Computed values

GGA-PBEsol gives Li2HgBr4 (I-4) a Hill shear modulus of 5.07 GPa, an E_VRH of 13.38 GPa, an elastic constant C11 of 16.08 GPa, an elastic constant C12 of 11.83 GPa, an elastic constant C13 of 10.13 GPa and an elastic constant C33 of 15.83 GPa. GGA-PBEsol gives the (10-11) surface of Cs2Sb2Al2O7 (P-3m1) (8.7 Å film) a surface energy of 0.7 J/m2. LDA gives S(Cl) (next to 1 Mg and 2 Mn) in a sheet of Mg2MnCl6 (magnesium manganese chloride) (1 in every 18 substituted) (remark: doubtful: it includes the strain energy of another functional's geometry) an energy of substitution of 1.6 eV. r2SCAN+D3(BJ) predicts that the (010) intermetallic Sc6Cu5Zn surface (Cmmm) (13.7 Å thin film) has a vacuum work function of 3.6 eV. N12-SX predicts that a (100)-oriented surface of InGa2Al3P6 (indium gallium aluminum phosphide) (C2) (17.6 Å thin film) (remark: doubtful: it includes the strain energy of another functional's geometry) has a surface energy of 0.9 J/m2. r2SCAN+D3(BJ) gives the (11-20) ordered ScTe0.5Se0.5 surface (R-3m) (13.8 Å thin film) (remark: doubtful: it includes the strain energy of another functional's geometry) a surface energy of 1.0 J/m2. r2SCAN+rVV10 gives a neutral Br interstitial in NiTcBr6 (P-31m) (24-atom cell, from the pure elements) a formation energy of 1.3 eV. GGA-PBEsol gives a (100) film of BaPtAuBi2 (about 10 Å thick (on the ordered crystal's own axes), with As for the outermost Bi) an average nearest-neighbor distance ⟨d_NN⟩ of 2.793 angstrom, a distance between the outermost atomic planes of 7.546 angstrom and a nearest-neighbor distance between a substituted site and the rest of the film of 2.431 angstrom.